First-principles data

compound & functional & remark & result \\
\hline
B$_{0.9}$Y$_{0.1}$O$_{1.5}$/InSb interface & r2SCAN with hybrid band edges & a learned potential made the glass; this method failed its lab check & electron barrier 4.911 eV; hole barrier 4.281 eV \\
PtCoO$_{2}$(11−20)–Pd(111) interface & r2SCAN+rVV10 & - & work of separation 2.46 J/m²; work of adhesion (at most twice the metal's surface energy) 2.46 J/m²; contact angle 73 degrees; spacing 2.09 Å \\
cubic HfO$_{2}$(110)/bixbyite Dy$_{2}$O$_{3}$(110) & r2SCAN+rVV10 & - & work of separation 3.27 J/m²; shortest distance across 2.08 Å; interface dipole 1.20 eV \\
cubic MgPd(110)/t-ZrO$_{2}$(100) & r2SCAN+rVV10 & this method failed a lab check: work of separation & work of separation 1.26 J/m² \\